Q: What does r2SCAN+rVV10 give for the etch step CF4(g) → CF3 (on 1 O and 1 Sr) + F (on 4 Sr and 1 Ti) (CF4 breaking its C-F bond) on clean SrO-terminated (001) surface of tetragonal SrTiO₃ (1.21 nm² slab cell)?
A: The Bader charge of the reacting Sr atom at the transition state is 1.63 e, the Bader charge of the reacting O atom at the transition state is -1.24 e, the Bader charge of the reacting C atom at the transition state is 2.14 e and the Bader charge of the reacting F atom at the transition state is -0.64 e.